First-principles data

DFT (r2SCAN) predicts that a complex of a substitutional scandium impurity at the hafnium site and a substitutional scandium impurity at the hafnium site (ScHf–ScHf) in baddeleyite-type HfO2 (in its lowest form at each charge) (remark: the pair may not be bound; not checked against measurements) has a ΔV_rel (q = -2, EF = EV) of 2.8 Å^3, a relaxation volume for q = -2, EF at the CBM of 1.1 Å^3, a change in formation energy per unit tensile biaxial strain in the (001) plane for charge state -2 with the Fermi level at the valence band maximum of -71 meV/% and a strain derivative of the defect formation energy under uniaxial tension along [100], charge state -2, Fermi level at the VBM of -91 meV/%.

HSE06 ΔSCF on r2SCAN+rVV10 geometries gives a surface Si atom (bonded to 4 O, and to C of the adsorbate; 1.4 Å below the adsorbate-free surface's top heavy atom) beside intact adsorbed MgCp2 on amorphous SiO2 after drying, with 1.4 free OH/nm² and exposed, strained Si centers (coverage 0.69 per nm²) (remark: its lab check passed, but had no case like this; one small patch, and a learned potential made the glass; the surface is metastable, as it has a lower form; partly dissociated, with a bond stretched by over 18%; at best metastable, as a reacted form is lower) a Si 2p3/2 core-level binding energy (CLBE, from the surface's pre-adsorption vacuum level, aligned to one measured peak) of 108.83 eV and a binding energy offset of the silicon 2p3/2 photoemission peak from the substrate's own peak of -0.02 eV.